First-principles data

- the gas-phase reaction NiCp(allyl) → NiCp + allyl: PBE0-D3(BJ) d_min(Ni-C) to the leaving ligand in the reactant 1.918 Å, max. Ni-C bond length, leaving ligand in reactant 1.974 Å, cumulative Wiberg-Mayer bond order of the leaving ligand to the remaining fragment 1.35, Q_Bader(L), L = leaving ligand, reactant geometry -0.21 e, De (frozen fragment geometries) 356 kJ/mol
- gas-phase reaction NiCl2(cod) → NiCl2 + cod, cod: 1,5-cyclooctadiene: PBE0-D3(BJ) (remark: a ground state's spin is unsure) d_min(Ni-C) to the leaving ligand in the reactant 2.311 Å, max. Ni-C bond length, leaving ligand in reactant 2.366 Å, cumulative Wiberg-Mayer bond order of the leaving ligand to the remaining fragment 0.65, Q_Bader(L), L = leaving ligand, reactant geometry 0.25 e, De (frozen fragment geometries) 188 kJ/mol